According to DFT (r2SCAN), Ag4KO4Sc [I-4m2] (at 10 GPa) (remark: doubtful) has a directionally averaged hole effective mass (harmonic mean) of 1.591 m_0.
At the DFT (r2SCAN) level, Sr3Zr2PbO9 [P4/mmm] shows a directionally averaged hole effective mass (harmonic mean) of 0.589 m_0.
At the DFT-LDA level, CdO7Zn6 [C2/m] (remark: doubtful) shows a directionally averaged hole effective mass (harmonic mean) of 0.742 m_0.
According to LDA (VWN), KNaSe [P4/nmm] has a directionally averaged hole effective mass (harmonic mean) of 2.366 m_0.
At the DFT (PBE) level, AlInN5Sc3 [Cm] shows a directionally averaged hole effective mass (harmonic mean) of 0.609 m_0.
According to PBEsol+D3, CGe2O6 [C222] (remark: doubtful) has a directionally averaged hole effective mass (harmonic mean) of 3.056 m_0.
At the DFT (r2SCAN) level, a sheet of SnGeHf2O6 (+1% biaxial strain in its plane) shows a directionally averaged hole effective mass (harmonic mean) of 1.365 m_0, a strain energy of 2.127 meV per atom and an avg. in-plane σ_2D (tension > 0) of 1.547 N/m.
At the DFT (PBEsol) level, aluminum arsenate [P3221] (with the lattice vectors of AlPO4) (remark: doubtful) shows a directionally averaged hole effective mass (harmonic mean) of 4.042 m_0.
At the DFT (PBEsol) level, HfSiO4 [P2] (remark: doubtful) shows a directionally averaged hole effective mass (harmonic mean) of 2.259 m_0.
At the DFT (PBEsol) level, Al4AsSb3 [Cm] (biaxially strained by -0.75% in the (010) plane) shows a directionally averaged hole effective mass (harmonic mean) of 0.193 m_0, a strain energy of 1.165 meV per atom and a direction-averaged in-plane stress σ_ip (positive for tension) of -0.874 GPa.
According to revPBE, AgCsF2 [P4/mmm] has a directionally averaged hole effective mass (harmonic mean) of 1.804 m_0.
According to DFT (PBE), GeK2Li2Se4 [Fddd] has a directionally averaged hole effective mass (harmonic mean) of 1.099 m_0, a Hill shear modulus of 9.72 GPa, a polycrystalline Young's modulus (Hill) of 25.62 GPa, a ν (Hill average) of 0.317 and a polycrystalline longitudinal sound velocity of 3.353 km s⁻¹.
At the DFT (PBE) level, tetragonal PbTiO3 [P4mm] (at 4 GPa) shows a directionally averaged hole effective mass (harmonic mean) of 0.487 m_0.
According to DFT (r2SCAN), InN3ScY [P3m1] has a directionally averaged hole effective mass (harmonic mean) of 0.617 m_0, a Hill shear modulus of 109.8 GPa, a polycrystalline Young's modulus (Hill) of 275.3 GPa, an elastic stiffness c11 of 361.7 GPa and an elastic stiffness c12 of 111.5 GPa.
At the GLLB-SC level, HfSe2SnTe2 [C2] (-1.5% axial strain in the [100] direction) shows a directionally averaged hole effective mass (harmonic mean) of 0.694 m_0.
According to r2SCAN+D3(BJ)-ATM, Hf2O16Si4SnZr [Immm] (biaxially strained by -1.2% in the (001) plane) has a directionally averaged hole effective mass (harmonic mean) of 1.587 m_0, a strain energy of 4.723 meV per atom and a direction-averaged in-plane stress σ_ip (positive for tension) of -6.182 GPa.